Computed values

Formula, Method, Result
"WS2 (dopant: Ta, doping density: 10^20.67/cm³, growth: 1100 °C at anion share 0.6)", VASP (PBEsol), log10 of the hole concentration in cm⁻³ 20.67; thermodynamic supersaturation -0.252 eV
"GaSb (dopant: Cd, doping density: 10^19/cm³, growth: 400 °C at anion share 0.5)", VASP (PBEsol with hybrid band edges), log10 of the hole concentration in cm⁻³ 19.00; log₁₀ of the concentration of compensating charges in cm⁻³ 13.52; thermodynamic supersaturation -0.0416 eV
ZnTe grown at 700 °C and anion share 0 with As and O doping concentrations of 10^17.5 and 10^17.4 cm⁻³, VASP (PBEsol), log10 of the hole concentration in cm⁻³ 17.49; log₁₀ of the concentration of compensating charges in cm⁻³ 12.55; thermodynamic supersaturation 0.716 eV
"WSe2, doped with 10^20.5 cm⁻³ Nb, grown at 1100 °C with anion share 0.75 and 10^0 bar of hydrogen, annealed at 800 °C", VASP (PBEsol with hybrid band edges), log10 of the hole concentration in cm⁻³ 20.50; acceptor level measured from the valence-band edge 0.139 eV; log10 of the solid solubility limit in atoms/cm³ 20.91; thermodynamic supersaturation -0.235 eV
"GaAs–AlAs alloy (25% AlAs) doped with Be to 10^18.35 cm⁻³, grown at 400 °C, anion share 0.5 and a hydrogen partial pressure of 10^−1 bar, with a post-growth anneal at 400 °C", VASP (PBEsol with hybrid band edges), log10 of the hole concentration in cm⁻³ 18.22; acceptor level measured from the valence-band edge 0.0324 eV; log₁₀ of the concentration of compensating charges in cm⁻³ 16.02; thermodynamic supersaturation 0.0137 eV
"GaAs-based alloy (GaSb fraction: 20%, dopant: Be, doping level: 10^18.16/cm³, growth temp.: 400 °C, anion share: 0.55)", HSE (33% exact exchange) defect energies in mass action, log10 of the hole concentration in cm⁻³ 18.16; thermodynamic supersaturation -0.254 eV
"germanium–silicon with 35% silicon content, grown at 750 °C and doped with gallium to 10^20.12 atoms/cm³ and tin to 10^20 atoms/cm³", "HSE (25% exact exchange in Si, 33% in Ge) defect energies in mass action", log10 of the hole concentration in cm⁻³ 20.12; thermodynamic supersaturation -0.0771 eV
"CdTe–ZnTe alloy (50% ZnTe) doped with Li to 10^20.6 cm⁻³, grown at 1000 °C, anion share 1 and a hydrogen partial pressure of 10^0 bar, with a post-growth anneal at 600 °C", VASP (PBEsol), log10 of the hole concentration in cm⁻³ 20.22; acceptor level measured from the valence-band edge 0.0472 eV; log₁₀ of the concentration of compensating charges in cm⁻³ 19.64; log10 of the solid solubility limit in atoms/cm³ 21.27; thermodynamic supersaturation -0.117 eV